Simulation summary

Sc3In contact to 4H-SiC(000-1); DFT-r2SCAN; γ_int 0.41 J m-2
AlInAs2(100) [zincblende (110)] deposited on ThSe2(100); r2SCAN+rVV10; work of separation W_sep 0.50 J m-2; minimum atom–atom distance between film and substrate 2.41 angstrom; interfacial dipole energy -0.96 eV
Mg contact to BP(001); DFT-r2SCAN; γ_int 0.48 J m-2
P4/mmm NbIr(100) on P4132 Nb3Al2C(100); r2SCAN+rVV10; work of separation W_sep 4.93 J m-2; minimum atom–atom distance between film and substrate 2.01 angstrom; work function of NbIr minus that of Nb3Al2C 0.55 eV
BaZrO3(100) covered by TlBiS2(10-14); r2SCAN+rVV10 with HSE06 band edges; valence band offset ΔEv (positive if lower in BaZrO3) 2.18 eV
TaRu(110) deposited on HgCdO2(100); r2SCAN+rVV10; minimum atom–atom distance between film and substrate 2.02 angstrom; interfacial dipole energy -0.05 eV
PbHfO3/BaHfxSn1−xO3 (x = 0.5) heterostructure, (001) orientation, at the in-plane lattice constant of LaInO3; a dielectric-dependent hybrid+SOC; valence band offset ΔEv (positive if lower in BaHf0.5Sn0.5O3) 1.215 eV; calculated bandgap of PbHfO3 3.333 eV; calculated bandgap of BaHf0.5Sn0.5O3 6.555 eV
Tb contact to AlSb(110); r2SCAN with HSE06 band edges (remark: this method failed a lab check: a barrier's change between two contacts on one III–V crystal; this method failed a lab check: a barrier's change between two nitrides or other such compounds on Si or Ge; 4f levels left out); electron injection barrier 0.69 eV; hole injection barrier 0.88 eV